Computed values

[DFT-HSE06] BaSrMg4Ag6 [P6/mmm], +4.5% biaxial strain in the (10-10) plane: N(E) within ~0.4 eV of EF = 0.408 states/eV per atom